Simulation summary

amorphous SiO2 surface model (OH coverage = 4.1 nm⁻²), band of the Si-O stretch of OH bonded to Si (mixed with the motion of the slab's own bonds; the lower in wavenumber of 2 such; 4 modes per cell) at the reacting site before the step O-H* + O-Ru(C5H5)* → (O)2Ru* + CpH (earlier: RuCp2 binds at O-H and loses Cp as CpH), 1.5 nm² surface cell
functional: r²SCAN+rVV10
remark: such values missed their lab check in r2SCAN+rVV10; one small patch, and a learned potential made the glass
harmonic wavenumber (intensity-weighted mean): 924 cm-1
harmonic wavenumber with D in place of H: 917 cm-1